Simulation summary

OH-functionalized amorphous SiO2 at 4.1 OH/nm², etch step (*O)3SiF + HCl(g) + NH3(g) → (*O)2SiClF + *OH + NH3(g) (HCl breaking the Si-O back bond, with NH3 as the proton's relay), at the Si that starts bonded to F at 1.58, O at 1.60, O at 1.61 and O at 1.63 Å, whose 1.63 Å bond breaks, 1.45 nm² cell by HSE06-D3(BJ)//r2SCAN+rVV10 with a CCSD(T) cluster correction (remark: r2SCAN+rVV10 missed its lab check on barriers; a higher saddle may lie on the way; one patch of a glass that a learned potential made; one site of one small amorphous model; the reference surface relaxed to a lower form; the saddle covers only a later part of the step; the saddle covers only part of the step; the surface is metastable, as it has a lower form) -> reverse barrier height measured from the adsorbed product state 1.61 eV
a Si dangling bond (backed by one Ge, one O and one Si) near the interface of HfO2/SiO2 on Si0.5Ge0.5(001) strained to Si, 0.7 Å into the Si0.5Ge0.5 from interface 1, the upper (001) face of Si0.5Ge0.5 against SiO2, total charge 0, reaction: Si• + NH3 → Si-NH2 + H by HSE (remark: one path at one site in one model; the released atom ends up bonded, not free; more than one step, with one saddle converged; not checked against measurements) -> reverse barrier 1.49 eV
bare Si0.5Ge0.5(100), with buckled dimers (p(2×2)), etch step COF2(g) → COF (on 1 Ge and 1 Si) + F (on 1 Si) (COF2 breaking its C-F bond), 1.22 nm² cell by HSE06-D3(BJ)//r2SCAN+rVV10 (remark: not checked against measurements; one random arrangement of the alloy; the path starts from an adduct; the saddle covers only a later part of the step; the saddle covers only part of the step) -> reverse barrier 2.01 eV
bare InAs(110) slab, etch step *AsH + HF(g) → F (on 1 In) + *AsH-H (HF splitting its H-F bond; once the site has reacted with 1 HF), 1.57 nm² cell by HSE06-D3(BJ)//r2SCAN+rVV10 (remark: not checked against measurements; a higher saddle may lie on the way; the product is barely a minimum; the saddle covers only a later part of the step; the saddle covers only part of the step) -> reverse barrier 0.05 eV
β-Si3N4(0001) with surface group densities of 6.0 nm⁻² for NH2 and 6.0 nm⁻² for NH, etch step (*N)2SiF2 + HCl(g) + NH3(g) → (*N)SiClF2 + *NH + NH3(g) (HCl breaking the Si-N back bond, with NH3 as the proton's relay; once the site has reacted with 1 HF; the site also has a dative bond to *NH2), 1.50 nm² cell by RPBE//r2SCAN+rVV10 (remark: r2SCAN+rVV10 missed its lab check on barriers; a higher saddle may lie on the way; other bonds change too; the saddle covers only a later part of the step; the saddle covers only part of the step) -> reverse barrier height measured from the adsorbed product state 2.66 eV
amorphous Ta2O5 with 4.7 OH per nm², reaction O-Zr(NMe2)3* + H2O → O-Zr(NMe2)2(OH)* + HNMe2 (co-reactant's ligand exchange; following O-H* + Zr(NMe2)4 → O-Zr(NMe2)3* + HNMe2; the grafted Zr is bonded to two O and one OH of the surface), 1.27 nm² cell by rev-vdW-DF2//r2SCAN+rVV10 (remark: r2SCAN+rVV10 missed its lab check on barriers; a higher saddle may lie on the way; one patch of a glass that a learned potential made; other bonds change too; the reference surface relaxed to a lower form; the starting fragment isn't quite the equation's) -> activation energy of the reverse reaction starting from the adsorbed products 1.71 eV, ΔE‡_overall, largest rise from any state to a subsequent one, desorption step included 0.81 eV
amorphous Si2N2O with 1.7 NH2, 3.4 OH and 3.4 NH per nm², etch step (*N)(*O)2SiF + HF(g) + NH3(g) → (*N)(*O)SiF2 + *OH + NH3(g) (HF breaking the Si-O back bond, with NH3 as the proton's relay), at the Si that starts bonded to F at 1.59, O at 1.62, O at 1.62 and N at 1.70 Å, whose 1.62 Å bond breaks, 1.18 nm² cell by RPBE//r2SCAN+rVV10 (remark: r2SCAN+rVV10 missed its lab check on barriers; a higher saddle may lie on the way; its edge-sharing tetrahedra may be unusually reactive; one patch of a glass that a learned potential made; one site of one small amorphous model; the saddle covers only a later part of the step; the saddle covers only part of the step; the surface is metastable, as it has a lower form) -> reverse barrier height measured from the adsorbed product state 0.56 eV
clean strained Si(001)-(2×1), ε∥ = −1.5%, reaction Bi (second layer) + Si (top layer) → Bi (top layer) + Si (second layer) (direct exchange between the top two layers; the two bonded atoms swap places directly, with no adatom or vacancy to help), 2.29 nm² cell by RPBE//r2SCAN+rVV10 (remark: not checked against measurements) -> back-reaction barrier (largest minimum-to-saddle climb) 1.75 eV
clean (111) surface of Pt, reaction CoCp(CO)2 → Co(C5H5)(CO)* + CO* (dissociative adsorption), 1.07 nm² cell by r2SCAN+rVV10 (remark: this method missed its lab check on barriers; a structure isn't fully relaxed) -> reverse barrier 0.55 eV
•Si≡O3 defect near the interface of SiO2 on Si-strained Si0.75Ge0.25(001), 3.6 Å into the amorphous SiO2 from interface 2, total charge 0, reaction: Si• + NH3 → Si-NH2 + H by LC-ωPBE (remark: one path at one site in one model; the bonds that change differ from those named; more than one step, with one saddle converged; the products have a lower arrangement; not checked against measurements) -> reverse barrier 0.39 eV
3C-SiC(001)-2x1, H-covered except at the site, reaction SiH3* + H* → SiH2* + H2(g) (elimination from an adsorbed fragment; the group's H leaves with the other site's H) at the two atoms of one dimer (Si-SiH3 and Si-H), 1.52 nm² cell by RPBE//r2SCAN+rVV10 (remark: not checked against measurements; the path's product lies well above the lowest) -> activation energy of the reverse reaction starting from the adsorbed products 0.20 eV
Si dangling bond back-bonded to two Si and one O near the SiO2/Si(001) interface, 1.2 Å into the Si from interface 1, total charge +1, reaction: Si-H + H on an anion → bare Si + H2 by HSE (remark: one path at one site in one model; this method missed its lab check) -> reverse barrier 0.57 eV
bare Al2O3(0001) (α phase), reaction BCl3 → BCl2* + Cl* (dissociative adsorption), 1.37 nm² cell by rev-vdW-DF2//r2SCAN+rVV10 (remark: r2SCAN+rVV10 missed its lab check on barriers; the product has a lower form) -> reverse barrier 0.18 eV
(0001) surface of AlN with 3/4 of the first-layer aluminum atoms bonded to OH and 1/4 to H2O, etch step *Al + *OH + HCl(g) → *Al-Cl + H2O(g) (HCl turning OH into H2O), 1.00 nm² cell by RPBE//r2SCAN+rVV10 (remark: not checked against measurements; a higher saddle may lie on the way; other bonds change too; the polar slab has an unscreened field; the saddle covers only a later part of the step; the saddle covers only part of the step; the saddle may be that of another motion; the surface is metastable, as it has a lower form) -> reverse barrier height measured from the adsorbed product state -0.24 eV
otherwise clean Al0.25Ga0.75N(10-10), reaction Mg(C5H5)2(g) + NH2* → NH(MgC5H5)* + C5H6(g) (exchange with a surface group; the two bonds swap partners) at a surface Ga atom, a neighbouring N bears H, 1.29 nm² cell by r2SCAN+rVV10 (remark: not checked against measurements; a higher saddle may lie on the way; crowded by its periodic images; one random arrangement of the alloy; the saddle covers only a later part of the step; the saddle covers only part of the step) -> activation energy of the reverse reaction starting from the adsorbed products 0.57 eV
Si dangling bond with two N and one O back bonds near the Si(001)/Si4O5N2 interface, 1.9 Å into the amorphous Si4O5N2 from interface 1, total charge 0, reaction: Si-H + H2S → Si-SH + H2 by HSE (remark: one path at one site in one model; an end point may not be fully relaxed; the products have a lower arrangement; not checked against measurements) -> reverse barrier 2.04 eV, energy difference between final and initial states, E_f − Ei 0.26 eV
(001) face of fluorinated anatase TiO2 with a terminal F coverage of 4.7 per nm², etch step *TiF + HCl(g) → *TiF-Cl + H (on 1 O) (HCl splitting its H-Cl bond), 1.28 nm² cell by ωB97M-V//r2SCAN+rVV10 (remark: not checked against measurements; a higher saddle may lie on the way; the saddle covers only a later part of the step; the saddle covers only part of the step) -> reverse barrier 0.79 eV
fluorinated wurtzite ZnO(10-10), with 11.9 F per nm², ligand transfer F* + SiHCl3 → Cl* + SiHFCl2, which hands Cl to a top Zn atom (originally bonded to 4 F and 1 O), 1.34 nm² cell by RPBE//r2SCAN+rVV10 (remark: r2SCAN+rVV10 missed its lab check on barriers; a higher saddle may lie on the way; the by-product is still bonded; the saddle covers only a later part of the step; the saddle covers only part of the step; the surface is metastable, as it has a lower form) -> Ea,rev (from the adsorbed products) 0.02 eV
Ga DB backed by three N atoms near the GaN(0001)/HfO2 interface, 0.7 Å into the GaN from interface 1, the Ga face, (0001), of GaN against HfO2, total charge 0, reaction: Ga• + H2O → Ga-OH + H by LC-ωPBE (remark: one path at one site in one model; the end was held apart, and is no minimum; the released atom ends up bonded, not free; a doubtful saddle; no saddle lies above both ends; the climb out of an intermediate well exceeds this barrier; more than one step, with one saddle converged; not checked against measurements) -> reverse barrier 0.00 eV
regular aluminum–oxygen bond near the interface of Al2SiO5 on GaN(0001), 1.4 Å into the amorphous Al2SiO5 from interface 1, the Ga face, (0001), of GaN against Al2SiO5, total charge 0, reaction: among the atoms of Al-O + HF, a step that breaks O-H, O-Al, O-Al, Al-F, Al-O and Al-F and forms O-H, Al-O, Al-F and Al-O by r2SCAN+rVV10 (remark: one path at one site in one model; a more direct path may be much lower; an end point may not be fully relaxed; more than one step, with one saddle converged; the path dips below its end; not checked against measurements) -> reverse barrier 0.67 eV
Si(100)-(2×1), with one Cl on each dimer atom, etch step ClF(g) → Cl (on the site's neighbour Si and a further Si) + F (on the site's own Si), with the surface's Si-Si parted, and Si-Cl formed (the first reaction of ClF near the Si-Si dimer bond of (*Si)2(*SiCl)SiCl), 1.18 nm² cell by rev-vdW-DF2//r2SCAN+rVV10 (remark: r2SCAN+rVV10 missed its lab check on barriers; a ligand bridges two atoms, which the equation doesn't show; a state is metallic, and so sensitive to the k-mesh; another bond may react more easily) -> reverse barrier 2.88 eV
adsorbate-free GaN(10-10), reaction MoO2Cl2 → MoO2Cl* + Cl* (dissociative adsorption), 0.99 nm² cell by rev-vdW-DF2//r2SCAN+rVV10 (remark: r2SCAN+rVV10 missed its lab check on barriers; a higher saddle may lie on the way; the saddle covers only a later part of the step; the saddle covers only part of the step; the saddle may be that of another motion) -> reverse barrier 0.43 eV
clean (110) surface of GaP, etch step *Ga + *PH2 + HBr(g) → *Ga-Br + PH3(g) (HBr turning PH2 into PH3; once the site has reacted with 2 HBr), 1.25 nm² cell by RPBE//r2SCAN+rVV10 (remark: not checked against measurements; a higher saddle may lie on the way; the saddle covers only a later part of the step; the saddle covers only part of the step) -> Ea,rev (from the adsorbed products) 0.68 eV
O vacancy near the interface of amorphous Al2O3 on monolayer WSe2, 1.7 Å into the amorphous Al2O3 from interface 1, total charge +2, reaction: H in the O vacancy + H on a nearby anion → the vacancy + H2 by HSE06+D3(BJ) (remark: one path at one site in one model; the vacancy has moved by the end; may include a change elsewhere in the stack; a higher saddle may be missing; more than one step, with one saddle converged; not checked against measurements) -> reverse barrier 2.17 eV
clean (-111)-oriented slab of monoclinic ZrO2, etch step *ZrF + HF(g) → *ZrF-F + H (on 1 O), where F is shared with Zr (HF splitting its H-F bond; once the site has reacted with 1 HF), 1.33 nm² cell by r2SCAN+rVV10 (remark: not checked against measurements; a higher saddle may lie on the way; the saddle covers only a later part of the step; the saddle covers only part of the step) -> reverse barrier 0.07 eV
clean Si(001)-2×1 with one P atom just underneath the site, reaction BH3(g) → BH2* + H* (dissociative adsorption) at the two atoms of one dimer (bare Si and bare Si), 2.36 nm² cell by r2SCAN+rVV10 (remark: this method missed its lab check on barriers; a higher saddle may lie on the way; the saddle covers only a later part of the step; the saddle covers only part of the step) -> reverse barrier 0.07 eV
hydroxylated MgO(111), 13.1 bridging OH/nm², reaction OH* + MeSO3H → O3SMe* + H2O (surface group's replacement), 0.91 nm² cell by r2SCAN+rVV10 (remark: not checked against measurements; a higher saddle may lie on the way; a lower path may exist; the saddle covers only a later part of the step; the saddle covers only part of the step; the saddle may be that of another motion) -> reverse activation energy from an intermediate 1.07 eV
otherwise unpassivated In0.25Ga0.75N(10-10) surface, reaction Mg(C5H5)2(g) + NH2* → NH(MgC5H5)* + C5H6(g) (exchange with a surface group; the two bonds swap partners) at a surface Ga atom, a neighbouring N bears H, 1.39 nm² cell by rev-vdW-DF2//r2SCAN+rVV10 (remark: not checked against measurements; a higher saddle may lie on the way; a lower path may exist; crowded by its periodic images; one random arrangement of the alloy; the saddle covers only a later part of the step; the saddle covers only part of the step) -> activation energy of the reverse reaction starting from the adsorbed products 0.49 eV
m-HfO2(-111) chlorinated to 9.2 Cl per nm², ligand transfer Cl* + HCOOH → HCOO* + HCl, which hands HCOO to a top Hf atom (originally bonded to 4 O and 3 Cl), 1.31 nm² cell by r2SCAN+rVV10 (remark: this method missed its lab check on barriers; a far lower form of the product probably exists; a lower path may exist; includes the strain of a crowded layer) -> Ea,rev (from the adsorbed products) 0.23 eV
an O vacancy near the interface of amorphous HfO2 on monolayer WS2, 3.2 Å into the amorphous HfO2 from interface 1, total charge 0, reaction: among the atoms of the O vacancy + H2, a step that breaks Hf-H and forms Hf-H by RPBE (remark: one path at one site in one model; a more direct path may be much lower; a doubtful saddle; no saddle lies above both ends; not checked against measurements) -> reverse barrier 1.23 eV
Si3≡C• dangling bond near the SiO2/4H-SiC polar-face interfaces, model 3, 0.8 Å into the 4H-SiC from interface 2, the C face, (000-1), of 4H-SiC against SiO2, total charge 0, reaction: C-H → bare C + H on a nearby anion by HSE (remark: one path at one site in one model; the end is hardly a minimum; this method missed its lab check) -> reverse barrier 0.03 eV, energy difference between final and initial states, E_f − Ei 2.96 eV
θ-TaN(0001)-Ta termination, clean, etch step CH3Cl(g) → CH3 (on 3 Ta) + Cl (on 3 Ta) (CH3Cl breaking its C-Cl bond), 0.89 nm² cell by r2SCAN+rVV10 (remark: not checked against measurements; the surface is metastable, as it has a lower form) -> reverse barrier 3.57 eV